Formula, Case, Functional, Remark, Result
amorphous SiO2 with 4.1 OH per nm², "C atom (in a molecule with no bond to the surface; bonded to 3 H and C; one of 2 alike) of intact adsorbed Hf(MeCp)2Me(OMe), coverage 0.69 per nm²", HSE06 ΔSCF on r2SCAN+rVV10 geometries, "its lab check passed, but had no case like this; one small patch, and a learned potential made the glass; the surface is metastable, as it has a lower form", "core-level C 1s binding energy (from the vacuum level of the adsorbate-free surface, calibrated to one measured line) 290.43 eV"
"bare, unpassivated (101̄0) AlN", "C atom (bonded to H, N and C; one of 2 alike) of intact adsorbed pyridine, adsorption density 1.08 nm⁻²", PBEsol ΔSCF on r2SCAN+rVV10 geometries, "its lab check passed, but had no case like this; less sure, as electrons probably drifted into a level that the hole pulls down", "core-level C 1s binding energy (from the vacuum level of the adsorbate-free surface, calibrated to one measured line) 291.27 eV"
pristine Mo(110), "C atom (in C4H10AlO; bonded to 3 H and C; 2.8 Å above the adsorbate-free surface's top heavy atom) of reacted AlMe2(OiPr) (split into C4H10AlO (on Mo) and CH3 (on Mo)), adsorption density 0.89 nm⁻²", PBEsol ΔSCF on r2SCAN+rVV10 geometries, "its lab check passed, but had no case like this; other products may be lower", "core-level C 1s binding energy (from the Fermi level, calibrated to one measured line) 284.73 eV"
p(2×2) asymmetric-dimer reconstruction of clean Si(100), "C atom (in C2H6N; bonded to 3 H and N; one of 2 alike) of reacted Ta(NMe2)5 (split into C6H18N3Ta (on Si) and 2 × C2H6N (on Si)), adsorption density 0.85 nm⁻²", r2SCAN ΔSCF on r2SCAN+rVV10 geometries, "its lab check passed, but had no case like this; other products may be lower", "core-level C 1s binding energy (from the vacuum level of the adsorbate-free surface, calibrated to one measured line) 290.42 eV"
pristine Ir(111), "C atom (bonded to 2 O and C) of intact adsorbed EtCOOH, adsorption density 0.98 nm⁻²", PBEsol ΔSCF on r2SCAN+rVV10 geometries, "its lab check passed, but had no case like this", "core-level C 1s binding energy (from the Fermi level, calibrated to one measured line) 287.50 eV"
bare Rh(111), "C atom (in C4H4S; bonded to H, C and S, and to Rh of the surface) of reacted thiophene (rearranged), coverage 1.01 per nm²", PBEsol ΔSCF on r2SCAN+rVV10 geometries, "its lab check passed, but had no case like this; other products may be lower", "core-level C 1s binding energy (from the Fermi level, calibrated to one measured line) 284.23 eV"
gaseous benzotriazole, "C atom (bonded to N and 2 C; C-N 1.38 Å, C-C 1.40 to 1.41 Å), molecule in vacuo", r2SCAN ΔSCF on r2SCAN+rVV10 geometries, -, "core-level C 1s binding energy (from the vacuum level, calibrated to one measured line) 291.17 eV; core-level C 1s binding-energy shift (relative to C bonded to 4 H in gaseous CH4) 0.33 eV; initial-state part of the C 1s shift (relative to C bonded to 4 H in gaseous CH4) 1.64 eV; final-state (screening) part of the C 1s shift (relative to C bonded to 4 H in gaseous CH4) -1.31 eV"
amorphous Al₂O₃ with 7.2 OH groups/nm², "C atom (in C3H7Cl2Si; bonded to 3 H and C) of reacted Si(nPr)Cl3 (split into C3H7Cl2Si (on O) and Cl (with no bond to the surface)), adsorption density 0.90 nm⁻²", r2SCAN ΔSCF on r2SCAN+rVV10 geometries, "its lab check passed, but had no case like this; one small patch, and a learned potential made the glass; the surface is metastable, as it has a lower form; other products may be lower", "core-level C 1s binding energy (from the vacuum level of the adsorbate-free surface, calibrated to one measured line) 289.85 eV"
"bare, unpassivated (110) RuAl", "C atom (bonded to 2 H, C and Al, and to Ru of the surface; C-C 1.53 Å, C-Al 2.20 Å, C-surface Ru 2.32 Å) of intact adsorbed AlEt3, adsorption density 1.00 nm⁻²", PBEsol ΔSCF on r2SCAN+rVV10 geometries, "its lab check passed, but had no case like this", "core-level C 1s binding energy (from the Fermi level, calibrated to one measured line) 284.20 eV"
monoclinic HfO₂(1̄11) hydroxylated to 2.3 bridged and 2.3 terminal OH groups/nm², "C atom (bonded to 2 H, C and S) of intact adsorbed BuSH, adsorption density 0.76 nm⁻²", PBEsol ΔSCF on r2SCAN+rVV10 geometries, "its lab check passed, but had no case like this", "core-level C 1s binding energy (from the vacuum level of the adsorbate-free surface, calibrated to one measured line) 290.48 eV"
pristine W(110), "C atom (in C6H13S; bonded to 3 H and C) of reacted HexSH (split into C6H13S (on W) and H (on W)), adsorption density 0.88 nm⁻²", r2SCAN ΔSCF on r2SCAN+rVV10 geometries, "its lab check passed, but had no case like this; other products may be lower", "core-level C 1s binding energy (from the Fermi level, calibrated to one measured line) 284.62 eV"
pristine Ru(0001), "C atom (in C2H6N; bonded to 3 H and N; one of 2 alike) of reacted Sn(NMe2)4 (split into C6H18N3Sn (on Ru) and C2H6N (on Ru)), adsorption density 0.99 nm⁻²", PBEsol ΔSCF on r2SCAN+rVV10 geometries, "its lab check passed, but had no case like this; other products may be lower", "core-level C 1s binding energy (from the Fermi level, calibrated to one measured line) 285.14 eV"
"bare (010) surface of NiSi (space group Pnma, b < a and b < c)", "C atom (bonded to 3 H and N) of intact adsorbed HNEtMe, adsorption density 0.89 nm⁻²", PBEsol ΔSCF on r2SCAN+rVV10 geometries, "its lab check passed, but had no case like this; the thin slab distorts; the surface is metastable, as it has a lower form", "core-level C 1s binding energy (from the Fermi level, calibrated to one measured line) 286.32 eV"
gaseous bis(tert-butylamino)silane (SiH2(NHtBu)2), "C atom (bonded to N and 3 C; one of 2 alike), molecule in vacuo", HSE06 ΔSCF on r2SCAN+rVV10 geometries, -, "core-level C 1s binding energy (from the vacuum level, calibrated to one measured line) 291.45 eV; core-level C 1s binding-energy shift (relative to C bonded to 4 H in gaseous CH4) 0.60 eV"
gaseous bis(acetylacetonato)palladium (Pd(acac)2), "C atom (bonded to H and 2 C; one of 2 alike), isolated molecule", HSE06 ΔSCF on r2SCAN+rVV10 geometries, "its lab check passed, but lacked some of these elements", "core-level C 1s binding energy (from the vacuum level, calibrated to one measured line) 289.54 eV; core-level C 1s binding-energy shift (relative to C bonded to 4 H in gaseous CH4) -1.30 eV"
"bare, unpassivated (100) TiN", "C atom (bonded to 3 H and O; one of 4 alike) of intact adsorbed Hf(OMe)4, adsorption density 0.86 nm⁻²", RPBE ΔSCF on r2SCAN+rVV10 geometries, "its lab check passed, but had no case like this", "core-level C 1s binding energy (from the Fermi level, calibrated to one measured line) 287.15 eV"
pristine Co(0001), "C atom (bonded to F and 2 C, and to Co of the surface) of intact adsorbed hexafluorobutadiene, adsorption density 1.19 nm⁻²", RPBE ΔSCF on r2SCAN+rVV10 geometries, "its lab check passed, but had no case like this", "core-level C 1s binding energy (from the Fermi level, calibrated to one measured line) 286.12 eV"
bare β-Si3N4(0001), "C atom (in C2H5; bonded to 2 H and C, and to Si of the surface) of reacted ZnEt2 (split into C2H5Zn (on N and Si) and C2H5 (on Si)), coverage 0.67 per nm²", PBEsol ΔSCF on r2SCAN+rVV10 geometries, "its lab check passed, but had no case like this; the surface is metastable, as it has a lower form; other products may be lower", "core-level C 1s binding energy (from the vacuum level of the adsorbate-free surface, calibrated to one measured line) 289.13 eV"
gaseous 1-isopropylcyclopentadiene (iPrCpH), "C atom (bonded to H and 3 C), isolated molecule", r2SCAN ΔSCF on r2SCAN+rVV10 geometries, -, "core-level C 1s binding energy (from the vacuum level, calibrated to one measured line) 290.68 eV; core-level C 1s binding-energy shift (relative to C bonded to 4 H in gaseous CH4) -0.16 eV; initial-state part of the C 1s shift (relative to C bonded to 4 H in gaseous CH4) 0.91 eV; final-state (screening) part of the C 1s shift (relative to C bonded to 4 H in gaseous CH4) -1.07 eV"
hydrogen-passivated Si₀.₅Ge₀.₅(100)-2×1 surface (one H on each dimer atom), "C atom (in C7H7O; bonded to 3 C) of reacted benzaldehyde (turned into C7H7O (with H from the slab, on Si)), adsorption density 0.82 nm⁻²", PBEsol ΔSCF on r2SCAN+rVV10 geometries, "its lab check passed, but had no case like this; one random arrangement of the alloy; other products may be lower", "core-level C 1s binding energy (from the vacuum level of the adsorbate-free surface, calibrated to one measured line) 289.46 eV"
"bare, unpassivated (101̄0) GaN", "C atom (in C2H5O; bonded to 2 H, O and C) of reacted EtOH (split into C2H5O (on Ga) and H (on N)), adsorption density 1.01 nm⁻²", r2SCAN ΔSCF on r2SCAN+rVV10 geometries, "its lab check passed, but had no case like this; other products may be lower", "core-level C 1s binding energy (from the vacuum level of the adsorbate-free surface, calibrated to one measured line) 290.54 eV"
gaseous acetone, "C atom (bonded to 3 H and C; one of 2 alike), molecule in vacuo", RPBE ΔSCF on r2SCAN+rVV10 geometries, -, "core-level C 1s binding energy (from the vacuum level, calibrated to one measured line) 291.06 eV; core-level C 1s binding-energy shift (relative to C bonded to 4 H in gaseous CH4) 0.22 eV"
bare InP(110), "C atom (bonded to 3 H and O) of intact adsorbed MeOH, coverage 0.68 per nm²", r2SCAN ΔSCF on r2SCAN+rVV10 geometries, "its lab check passed, but had no case like this", "core-level C 1s binding energy (from the vacuum level of the adsorbate-free surface, calibrated to one measured line) 291.68 eV"
bare amorphous InGaZnO4, "C atom (bonded to 3 H and C; C-C 1.52 Å) of intact adsorbed SiH3(NiPr2), coverage 0.86 per nm²", HSE06 ΔSCF on r2SCAN+rVV10 geometries, "its lab check passed, but had no case like this; one small patch, and a learned potential made the glass; partly dissociated, with a bond stretched by over 18%; at best metastable, as a reacted form is lower; a bond of the surface opens", "core-level C 1s binding energy (from the vacuum level of the adsorbate-free surface, calibrated to one measured line) 291.27 eV"
bare Cu(111), "C atom (bonded to 3 H and C; 2.9 Å above the adsorbate-free surface's top heavy atom) of intact adsorbed AlEt3, coverage 1.14 per nm²", RPBE ΔSCF on r2SCAN+rVV10 geometries, "its lab check passed, but had no case like this", "core-level C 1s binding energy (from the Fermi level, calibrated to one measured line) 284.30 eV"